Simulation summary

orthorhombic Sn2GeSi9 [Pmm2, #25]
functional: DFT-r2SCAN
lattice constant a: 3.989 Å
unit-cell parameter b: 3.992 Å
c-axis length: 16.99 Å

tetragonal Al5Ni4Nb (110) surface [P4/mmm, #123], 8.1-Å-thick slab
functional: DFT-HSE06
calculated bandgap energy: 0.00 eV

monoclinic Hg2CdS3 [Cc, #9], Se incorporated on the S sublattice (site 3 of 3), substituted fraction x = 1/18
functional: DFT-r2SCAN
lattice constant a: 7.253 Å
unit-cell parameter b: 12.57 Å
c-axis length: 7.259 Å
mean distance between the dopant and its 4 nearest neighbours: 2.654 Å
ΔV_atom/V_atom: 0.713 %

tetragonal Ga3In2Sb5 [I-4m2, #119], neutral missing Ga atom (site 2 of 2), 30-atom supercell, elemental reference states
functional: DFT (LDA)
remark: doubtful: it includes the strain energy of another functional's geometry
formation energy: 2.55 eV

Ag2InGaSe2Te2 [C2], (100) surface, 9.3 Å film
functional: DFT-r2SCAN
remark: doubtful: the cells may differ in a second way, such as a distortion that only some of them made, so their differences needn't come from the stated change
surface formation energy: 0.44 J m⁻²

IrNi3CuAl5 [P4mm]
functional: HISS
density of states within about 0.2 eV of the Fermi energy: 0.225 states/eV per atom

trigonal Sn2Ge2S3Se5 [P3m1, #156], In incorporated on the Sn sublattice (next to 6 Se), substituted fraction x = 1/6
functional: rev-vdW-DF2
remark: doubtful: it includes the strain energy of another functional's geometry
substitutional energy: 0.15 eV

orthorhombic CdSrRaSb2 [Cmc21, #36]
functional: LAK
mh* (harmonic average over directions): 0.290 m_e